Calculated properties

With harmonic transition-state theory on RPBE//rev-vdW-DF2, we obtain for the loss of one F atom from adsorbed AlHF₂ to the Ir(111) surface, leaving AlHF* and F* (remark: the barrier may be too low, as DFT didn't follow the whole path; the barrier may be far too high, as the path may not begin at the reactant's lowest pose) a log10 of the reaction probability per collision from the gas (300 °C) of -10.6.

With optB88-vdW//rev-vdW-DF2, we obtain for the loss of one H atom from adsorbed CH₃CH₂CH₃ to the Mo(110) surface, leaving CH₃CH₂CH₂* and H* (remark: the same calculation in rev-vdW-DF2 missed its lab check) an activation barrier from the adsorbed reactant of 0.85 eV and an energy of the transition state relative to the gas-phase reactant of 0.41 eV.

With r2SCAN+rVV10, we obtain for polar orthorhombic (Pca21) Hf0.25Zr0.75O2 with Ca on 3.12% of the cation sites and compensating vacancies on 1.56% of the O sites (stress-free, one quasi-random Zr24Hf7CaO63 cell) a density of 6.872 g/cm³ and an effective polar phonon frequency of 303 cm-1.

Calculations on the gas-phase addition reaction Ru[C(CH2)3](CO)₂ + N₂H₄ → Ru(NH₂)₂[C(CH2)3](CO)₂ (tmm: trimethylenemethane) with r2SCAN-D4//ωB97X-D3(BJ) (remark: the same calculation in ωB97M-V missed its lab check on activation energies; spin-contaminated) yield an activation enthalpy at 298 K (from separated reactants, singlet path) of 133.7 kJ/mol.

Calculations on an O atom (neighbours Zn at 2.05 Å (which has 4 O), Zn at 2.08 Å (4 O), In at 2.17 Å (3 O), In at 2.22 Å (6 O); 3.12 Å from the defect) at an O vacancy (charge +1; the missing O was bonded to 2 In and 1 Ga; nearest metals In at 1.5 Å, Ga at 2.6 Å, In at 2.7 Å, Zn at 3.2 Å and In at 4.7 Å) in amorphous indium gallium zinc oxide with an atomic ratio of In:Ga:Zn = 4:1:1 with HSE06 on r2SCAN geometries (remark: not checked against measurements; a learned potential made the glass; this form is never the stable one in HSE06) yield an isotropic ¹⁷O hyperfine coupling of -51.7 MHz, a principal ¹⁷O hyperfine value (smallest in size) of -39.5 MHz, a principal ¹⁷O hyperfine value (middle in size) of -40.1 MHz and a principal ¹⁷O hyperfine value (largest in size) of -75.4 MHz.

With r2SCAN+rVV10//rev-vdW-DF2, we obtain for the splitting of CHNH* into CH* and NH* on the (010) face of NiSi terminated by nickel and silicon (b the shortest axis, c the longest) (remark: not checked against measurements) a reaction energy (each species adsorbed separately) of -0.77 eV.

With r2SCAN+rVV10, we obtain for pentakis(dimethylamido)tantalum adsorbed on a full inhibitor layer of bis(dimethylamino)dimethylsilane (bound by SiMe2(NMe2)2 → SiC6H17N2* + ½ H2; 1.9 per nm²) on Ru(0001) (clean surface) (1.57 nm² cell) a shortest distance from the molecule's H to an inhibitor's H of 1.99 Å, a height of the precursor's Ta above the undisturbed layer's top heavy atom of 2.7 Å and a net Bader charge of the adsorbed molecule of 0.00 e.

Calculations on the gas-phase reaction HfCp(NH2)3 → HfCp(NH2)2 + NH2 with a collision-limit estimate on ωB97M-V//PBE0-D3(BJ) (remark: not checked against measurements) yield a log10 of an upper bound on the high-pressure rate constant in s⁻¹ (200 °C) of -28.4, a log10 of an upper bound on the high-pressure rate constant in s⁻¹ (300 °C) of -20.3 and a log10 of an upper bound on the high-pressure rate constant in s⁻¹ (400 °C) of -14.6.

With transition-state theory on r2SCAN+rVV10, we obtain for one N2 molecule in hydrogenated amorphous silicon carbide (a-SiC:H, 42 at.% H, Si₄₀C₄₄H₆₀ cell) (remark: not checked against measurements; the glass is a bond-switching model; uncertain by an order of magnitude or more; a real film may be far more permeable; in some cells the top is approximate, as no saddle converged) a log10 of the permeability in mol/(m s Pa) (dilute gas, 25 °C, median over 5 cells) of -49.6, a log10 of the permeability in mol/(m s Pa) (dilute gas, 200 °C, median over 5 cells) of -37.0 and a log10 of the permeability in mol/(m s Pa) (dilute gas, 400 °C, median over 5 cells) of -30.5.

Calculations on single-layer NbOCl₂ with the NbOI₂-type structure (at -2% strain along the halogen-bridged axis with the other axis held, relaxed from a polar start) with r2SCAN+rVV10 (remark: not checked against measurements) yield a lattice constant along the metal-oxygen chain axis of 3.866 Å, a lattice constant along the halogen-bridged axis of 6.547 Å, a thickness between its outer atomic planes of 3.92 Å, a metal dimerization (long minus short metal-metal distance across the halogen bridges) of 0.760 Å, an in-plane 2D polarization of 148 pC/m and an effective charge of a metal atom over its polar displacement of 9.8 e.

With HSE06 (relaxed in HSE06), we obtain for fluorine interstitial (F_i) in amorphous InGaZnO₄ (at a site where it rests at charge -1 as a fluoride ion, with F bonded to In at 2.10 Å, In at 2.23 Å, Fermi level at the conduction band minimum, against ½F2) (remark: a learned potential made the glass; not checked against measurements; one site in one model) a formation energy (charge -1) of -3.16 eV.

Calculations on the reaction Mo(N(CH3)2)* → Mo* + N(CH3)2* on Si-terminated Mo5Si3(110) with rev-vdW-DF2 yield a Mo-N distance in the transition state (breaking bond) of 3.36 Å, a magnitude of the transition state's imaginary frequency (rigid slab) of 75 cm-1, a net Bader charge on the adsorbate in the transition state of -0.67 e and a zero-point correction to the forward barrier of -0.01 eV.

Calculations on migration of the Cl_O–V_O pair in bixbyite In₂O₃ (path: the lowest for long-range travel, charge +3) with DFT (PBEsol) (remark: a rival form or path lies close; not checked against measurements) yield a lowest principal value of the saddle's elastic dipole less the ground state's orientation average (positive if it expands the crystal) of -2.8 eV, a middle principal value of the saddle's elastic dipole less the ground state's orientation average (positive if it expands the crystal) of 6.1 eV and a highest principal value of the saddle's elastic dipole less the ground state's orientation average (positive if it expands the crystal) of 13.7 eV.

Calculations on the gas-phase reaction InCl2(NiPr2) → InHCl2 + iPrN=CMe2 with r2SCAN-D4//PBE0-D3(BJ) (remark: not checked against measurements) yield an activation enthalpy at 298 K (one step) of 123.1 kJ/mol.

Calculations on the surface reaction CH₃NCHC(CH₂)OH* → CH₃NCHC(CH₂)O* + H* on the Ni-terminated δ-Ni₂Si(100) surface (axes b < a < c) with optB88-vdW//rev-vdW-DF2 (remark: not checked against measurements) yield a reaction energy (each species adsorbed separately) of -0.26 eV.

Calculations on an O vacancy near the interface of SiO2 on Si(001) (model 2) (1.4 Å into the Si from interface 1, total charge 0, reaction: Si-Si + NH3 → Si-NH2 + H-Si) with RPBE (remark: one path at one site in one model; the bonds that change differ from those named; may include a change elsewhere in the stack; not checked against measurements) yield an energy of the initial state relative to the neutral site alone and NH3 in the gas of 0.69 eV, an energy of the transition state relative to the neutral site alone and NH3 in the gas of 1.82 eV and an energy of the final state relative to the neutral site alone and NH3 in the gas of 1.08 eV.